At the r2SCAN+rVV10 level, a wurtzite GaN (0001) slab model (space group P63mc, 6 cation layers, no substrate) (2×2 cell, with 1 × (OH⁻ added on the positive face and H⁺ added on the negative face) per 35 Å² cell) (remark: not checked against measurements; unsure, as the film's gap is nearly or fully closed in r2SCAN+rVV10; only metastable; rough) shows an E(triplet) − E(singlet) of -0.5 eV.